DFT results

r2SCAN+rVV10 gives Se11S in C2 a density of 4.67 g/cm³, an energy above competing phases of 6 meV/atom and a cohesive energy of 2.73 eV/atom.
DFT (r2SCAN) predicts that TaVC in P3m1, trigonal has a density of 10.92 g/cm³, an energy above competing phases of 58 meV/atom, a cohesive energy of 7.32 eV/atom and a states at Fermi level of 0.30 per eV per atom.
r2SCAN+rVV10 predicts that Ba₂Se₃ in I4₁md, tetragonal has a density of 5.36 g/cm³, an energy above competing phases of 48 meV/atom and a cohesive energy of 4.41 eV/atom.
rev-vdW-DF2 predicts that Y₂TiS₅ in Pbam, orthorhombic has a density of 4.09 g/cm³, an energy above competing phases of 51 meV/atom and a states at Fermi level of 0.05 per eV per atom.
rev-vdW-DF2 predicts that CaGeBi in Cmcm, orthorhombic has a density of 6.55 g/cm³, an energy above competing phases of 94 meV/atom and a states at Fermi level of 0.46 per eV per atom.
r2SCAN+rVV10 predicts that NaBaTaNbO5N in P4mm has a density of 6.64 g/cm³, an energy above competing phases of 58 meV/atom and a cohesive energy of 6.47 eV/atom.
DFT (r2SCAN) gives CsIr₂As₂ in I4/mmm, tetragonal a density of 9.19 g/cm³, an energy above competing phases of -115 meV/atom, a cohesive energy of 4.70 eV/atom and a states at Fermi level of 0.25 per eV per atom.
r2SCAN+U predicts that TaVO5 in Cc has a density of 5.17 g/cm³ and an energy above competing phases of 31 meV/atom.
DFT (PBEsol) gives Li₄W₃O₈ in R3m, rhombohedral a density of 8.33 g/cm³ and an energy above competing phases of 28 meV/atom.
r2SCAN+U predicts that FeSc₃O₆ in Ia3̄, cubic has a density of 4.12 g/cm³.
Experimentally, AlSb (F-43m) has a density of 4.26 g/cm³ (300 K) and a cohesive energy of 3.6 eV per atom (enthalpy of atomisation). r2SCAN+rVV10 predicts that AlSb in Pbam, orthorhombic has a density of 4.15 g/cm³, an energy above competing phases of 48 meV/atom and a cohesive energy of 3.46 eV/atom.
r2SCAN+rVV10 predicts that PbSn₂PoTe₂ in Pnma, orthorhombic has a density of 7.51 g/cm³, an energy above competing phases of 32 meV/atom and a cohesive energy of 3.19 eV/atom.
r2SCAN+rVV10 gives CuAu-ordered GaAlAs2 in P-4m2 a density of 4.52 g/cm³, an energy above competing phases of 4 meV/atom and a cohesive energy of 3.74 eV/atom.
DFT (r2SCAN) gives LaGaGeH in P3m1, trigonal a density of 6.47 g/cm³, an energy above competing phases of 61 meV/atom, a cohesive energy of 3.87 eV/atom and a states at Fermi level of 0.41 per eV per atom.
Experiment gives Li2SiS3 (Cmc21) a density of 1.97 g/cm³ (equilibrium orthorhombic, calculated from lattice parameters). r2SCAN+rVV10 gives Li₂SiS₃ in Cmc2₁, orthorhombic a density of 1.98 g/cm³, an energy above competing phases of -14 meV/atom and a cohesive energy of 4.09 eV/atom.
DFT (r2SCAN) gives Fe2AlGe2 in P-4c2 a density of 6.58 g/cm³, an energy above competing phases of 238 meV/atom, a cohesive energy of 4.03 eV/atom and a states at Fermi level of 0.46 per eV per atom.
r2SCAN+rVV10 predicts that SiSe₄ in P4̄, tetragonal has a density of 4.35 g/cm³, an energy above competing phases of 138 meV/atom and a cohesive energy of 3.29 eV/atom.
DFT (r2SCAN) predicts that Y₅Si₃O₁₂N in P2₁/m, monoclinic has a density of 4.72 g/cm³, an energy above competing phases of 23 meV/atom and a cohesive energy of 6.95 eV/atom.
r2SCAN+rVV10 gives NdTh₄As₅ in I4/m, tetragonal a density of 8.91 g/cm³, an energy above competing phases of -1 meV/atom and a states at Fermi level of 0.54 per eV per atom.
DFT (r2SCAN) gives Sc3Zr2N5 in Immm a density of 5.54 g/cm³, an energy above competing phases of -2 meV/atom, a cohesive energy of 6.86 eV/atom and a states at Fermi level of 0.18 per eV per atom.
DFT (r2SCAN) predicts that MgTaVCoIr₂Sb₃ in Cm, monoclinic has a density of 10.52 g/cm³, an energy above competing phases of 29 meV/atom and a cohesive energy of 5.03 eV/atom.
Experiment gives Pr2Si2O7 (P21/c) a density of 4.9 g/cm³ (type G (pseudo-orthorhombic, P21/n), powder, X-ray density). DFT (r2SCAN) gives Pr2Si2O7 in P21/c a density of 4.82 g/cm³ and an energy above competing phases of -36 meV/atom.
As measured, FeF3 (R-3c) has a density of 3.52 g/cm³ (D0_12). r2SCAN+U gives rhombohedral FeF₃ in R3̄c, rhombohedral a density of 3.66 g/cm³ and an energy above competing phases of -275 meV/atom.
DFT (r2SCAN) gives ReOs₂GaGe₄ in Pnn2, orthorhombic a density of 12.68 g/cm³, an energy above competing phases of 56 meV/atom and a cohesive energy of 5.26 eV/atom.